Sn4Ge2Si3C3 in P1
functional: r2SCAN
mean distance from Sn to its nearest neighbour: 2.270 Å